Calculated properties

With r2SCAN+rVV10, we obtain for Bi2Te3-type diindium tritelluride a transport spin polarisation P_t (negative for minority spin) of 0.0 %.

With r2SCAN+rVV10, we obtain for CoZr3Hf3Te2 in P-62m, No. 189 a transport spin polarisation P_t (negative for minority spin) of 0.0 %, a root mean square Fermi velocity of 3.86 10⁵ m/s, a smallest unscreened plasma frequency for any polarisation direction of 1.57 eV, a ρ_0λ of 18.1 10⁻¹⁶ Ω m², a minimum ρλ over the transport axes of 7.2 10⁻¹⁶ Ω m² and a (ρλ)_max (worst axis) of 73.5 10⁻¹⁶ Ω m².

With r2SCAN+rVV10, we obtain for In5Ti2 in P4/mbm, No. 127 a transport spin polarisation P_t (negative for minority spin) of 0.0 %, a root mean square Fermi velocity of 3.32 10⁵ m/s, a smallest unscreened plasma frequency for any polarisation direction of 1.79 eV, a ρ_0λ of 35.2 10⁻¹⁶ Ω m², a minimum ρλ over the transport axes of 21.7 10⁻¹⁶ Ω m² and a (ρλ)_max (worst axis) of 51.0 10⁻¹⁶ Ω m².

With DFT (r2SCAN), we obtain for BiRh2CsAs in P4/nmm, No. 129 a transport spin polarisation P_t (negative for minority spin) of 0.0 %, a smallest unscreened plasma frequency for any polarisation direction of 0.87 eV, a largest plasma energy ħω_p along any direction of 3.64 eV, a ρ_0λ of 28.7 10⁻¹⁶ Ω m², a minimum ρλ over the transport axes of 19.8 10⁻¹⁶ Ω m² and a (ρλ)_max (worst axis) of 270.6 10⁻¹⁶ Ω m².

With r2SCAN+rVV10, we obtain for ReSc3C4 in Immm, No. 71 a transport spin polarisation P_t (negative for minority spin) of 0.0 %, a root mean square Fermi velocity of 4.36 10⁵ m/s, a smallest unscreened plasma frequency for any polarisation direction of 1.64 eV, a ρ_0λ of 35.6 10⁻¹⁶ Ω m², a minimum ρλ over the transport axes of 20.7 10⁻¹⁶ Ω m² and a (ρλ)_max (worst axis) of 73.2 10⁻¹⁶ Ω m².

With r2SCAN+rVV10, we obtain for NbWO2Br4 in Cm a transport spin polarisation P_t (negative for minority spin) of 0.0 %, a root mean square Fermi velocity of 5.23 10⁵ m/s, a smallest unscreened plasma frequency for any polarisation direction of 0.10 eV, a ρ_0λ of 44.2 10⁻¹⁶ Ω m², a minimum ρλ over the transport axes of 15.3 10⁻¹⁶ Ω m² and a highest plasma frequency ω_p in any direction of 4.21 eV.

Calculations on D022 TaAl3 in I4/mmm with DFT (r2SCAN) yield a transport spin polarisation P_t (negative for minority spin) of 0.0 %, a smallest unscreened plasma frequency for any polarisation direction of 1.86 eV, a largest plasma energy ħω_p along any direction of 1.92 eV, a ρ_0λ of 58.5 10⁻¹⁶ Ω m², a minimum ρλ over the transport axes of 50.8 10⁻¹⁶ Ω m² and a (ρλ)_max (worst axis) of 63.3 10⁻¹⁶ Ω m².

With DFT (r2SCAN), we obtain for Rh2FeNb in P4/mmm, No. 123 a transport spin polarisation P_t (negative for minority spin) of 0.0 %, a smallest unscreened plasma frequency for any polarisation direction of 2.36 eV, a largest plasma energy ħω_p along any direction of 5.57 eV, a ρ_0λ of 11.0 10⁻¹⁶ Ω m², a minimum ρλ over the transport axes of 8.1 10⁻¹⁶ Ω m² and a (ρλ)_max (worst axis) of 37.8 10⁻¹⁶ Ω m².

Calculations on Cu2CaGe2 in I4/mmm, No. 139 with DFT (r2SCAN) yield a transport spin polarisation P_t (negative for minority spin) of 0.0 %.

Calculations on diniobium nitride in Pnnm, No. 58 with DFT (r2SCAN) yield a transport spin polarisation P_t (negative for minority spin) of 0.0 %.

Calculations on Au2BaSb2 in P4/nmm, No. 129 with DFT (r2SCAN) yield a transport spin polarisation P_t (negative for minority spin) of 0.0 %, a smallest unscreened plasma frequency for any polarisation direction of 2.57 eV, a largest plasma energy ħω_p along any direction of 4.83 eV, a ρ_0λ of 19.8 10⁻¹⁶ Ω m², a minimum ρλ over the transport axes of 15.4 10⁻¹⁶ Ω m² and a (ρλ)_max (worst axis) of 45.5 10⁻¹⁶ Ω m².

With DFT (r2SCAN), we obtain for CoMgGe in Pnma, No. 62 a transport spin polarisation P_t (negative for minority spin) of 0.0 %, a smallest unscreened plasma frequency for any polarisation direction of 2.79 eV, a largest plasma energy ħω_p along any direction of 4.22 eV, a ρ_0λ of 15.3 10⁻¹⁶ Ω m², a minimum ρλ over the transport axes of 10.0 10⁻¹⁶ Ω m² and a (ρλ)_max (worst axis) of 21.7 10⁻¹⁶ Ω m².

With r2SCAN+D4, we obtain for NbTaSe in P4/nmm, No. 129 a transport spin polarisation P_t (negative for minority spin) of 0.0 %, a root mean square Fermi velocity of 3.42 10⁵ m/s, a smallest unscreened plasma frequency for any polarisation direction of 2.20 eV, a largest plasma energy ħω_p along any direction of 3.42 eV, a ρ_0λ of 20.4 10⁻¹⁶ Ω m² and a minimum ρλ over the transport axes of 17.1 10⁻¹⁶ Ω m².

With DFT (PBEsol), we obtain for Zr3Sb in I-4, No. 82 a transport spin polarisation P_t (negative for minority spin) of 0.0 %.

Calculations on AlPtCa in Pnma, No. 62 with DFT (r2SCAN) yield a transport spin polarisation P_t (negative for minority spin) of 0.0 %, a smallest unscreened plasma frequency for any polarisation direction of 2.98 eV, a largest plasma energy ħω_p along any direction of 5.23 eV, a ρ_0λ of 16.5 10⁻¹⁶ Ω m², a minimum ρλ over the transport axes of 10.1 10⁻¹⁶ Ω m² and a (ρλ)_max (worst axis) of 35.3 10⁻¹⁶ Ω m².

With DFT (r2SCAN), we obtain for BiIr2Y5 in I4/mcm, No. 140 a transport spin polarisation P_t (negative for minority spin) of 0.0 %, a smallest unscreened plasma frequency for any polarisation direction of 2.11 eV, a largest plasma energy ħω_p along any direction of 2.26 eV, a ρ_0λ of 25.6 10⁻¹⁶ Ω m², a minimum ρλ over the transport axes of 24.9 10⁻¹⁶ Ω m² and a (ρλ)_max (worst axis) of 26.9 10⁻¹⁶ Ω m².

Calculations on ReSc6Te2 in P-62m, No. 189 with DFT (r2SCAN) yield a transport spin polarisation P_t (negative for minority spin) of 0.0 %, a smallest unscreened plasma frequency for any polarisation direction of 1.81 eV, a largest plasma energy ħω_p along any direction of 2.09 eV, a ρ_0λ of 27.2 10⁻¹⁶ Ω m², a minimum ρλ over the transport axes of 22.3 10⁻¹⁶ Ω m² and a (ρλ)_max (worst axis) of 30.5 10⁻¹⁶ Ω m².

Calculations on La3Pt8 in P-4m2 with DFT (r2SCAN) yield a transport spin polarisation P_t (negative for minority spin) of 0.0 %, a smallest unscreened plasma frequency for any polarisation direction of 3.72 eV, a largest plasma energy ħω_p along any direction of 3.72 eV, a ρ_0λ of 14.6 10⁻¹⁶ Ω m², a minimum ρλ over the transport axes of 14.5 10⁻¹⁶ Ω m² and a (ρλ)_max (worst axis) of 14.9 10⁻¹⁶ Ω m².

With r2SCAN+rVV10, we obtain for AlTh in Cmcm, No. 63 a transport spin polarisation P_t (negative for minority spin) of -3 %, a root mean square Fermi velocity of 3.98 10⁵ m/s, a smallest unscreened plasma frequency for any polarisation direction of 2.93 eV, a ρ_0λ of 15.8 10⁻¹⁶ Ω m², a minimum ρλ over the transport axes of 9.9 10⁻¹⁶ Ω m² and a (ρλ)_max (worst axis) of 23.6 10⁻¹⁶ Ω m².

With DFT (r2SCAN), we obtain for OsY2Si2 in C2/m, No. 12 a transport spin polarisation P_t (negative for minority spin) of 32 %, a smallest unscreened plasma frequency for any polarisation direction of 1.64 eV, a largest plasma energy ħω_p along any direction of 2.32 eV, a ρ_0λ of 36.7 10⁻¹⁶ Ω m², a minimum ρλ over the transport axes of 28.1 10⁻¹⁶ Ω m² and a (ρλ)_max (worst axis) of 54.4 10⁻¹⁶ Ω m².

Calculations on YRh2Zn3 in P6/mmm with r2SCAN+rVV10 yield a transport spin polarisation P_t (negative for minority spin) of 0.0 %, a root mean square Fermi velocity of 5.64 10⁵ m/s, a smallest unscreened plasma frequency for any polarisation direction of 4.25 eV, a ρ_0λ of 12.5 10⁻¹⁶ Ω m², a minimum ρλ over the transport axes of 9.0 10⁻¹⁶ Ω m² and a (ρλ)_max (worst axis) of 15.5 10⁻¹⁶ Ω m².

With DFT (r2SCAN), we obtain for CrB-type strontium monosilicide a transport spin polarisation P_t (negative for minority spin) of 0.0 %.

Calculations on Y3CI4 in P21/m with r2SCAN+rVV10 yield a transport spin polarisation P_t (negative for minority spin) of 0.0 %, a root mean square Fermi velocity of 3.23 10⁵ m/s, a smallest unscreened plasma frequency for any polarisation direction of 0.48 eV, a ρ_0λ of 61.1 10⁻¹⁶ Ω m², a minimum ρλ over the transport axes of 22.2 10⁻¹⁶ Ω m² and a (ρλ)_max (worst axis) of 510.3 10⁻¹⁶ Ω m².

With r2SCAN+D4, we obtain for RhTe3 in Pnnm, No. 58 a transport spin polarisation P_t (negative for minority spin) of 0.0 %, a root mean square Fermi velocity of 3.64 10⁵ m/s, a smallest unscreened plasma frequency for any polarisation direction of 1.75 eV, a highest plasma frequency ω_p in any direction of 3.44 eV, a ρ_0λ of 30.0 10⁻¹⁶ Ω m² and a minimum ρλ over the transport axes of 18.3 10⁻¹⁶ Ω m².